{"compound": "RuNi3Si8", "space_group": "#12", "method": "PET-OMat-S (machine-learned potential)", "polycrystalline shear modulus in the Voigt-Reuss-Hill approximation [GPa]": 41.06, "isotropic Young's modulus in the Voigt–Reuss–Hill (VRH) scheme [GPa]": 113.4}
{"compound": "Y2Sc2AlInN6", "space_group": "#10", "method": "DFT-PBEsol", "remark": "doubtful", "harmonic mean of the directional hole effective masses [m_0]": 0.468}